Calculations on gaseous Zr(NH2)2Cl2 with ωB97X-D3(BJ) yield a molecular dipole moment of 3.44 D. Calculations on gaseous W(NH2NH)(OH)F4 with ωB97X-D3(BJ) yield a molecular dipole moment of 5.19 D.